DFT results

[PBEsol] Hf2OBr5 (I4/mmm): mean atomic volume = 31.2 Å³ per atom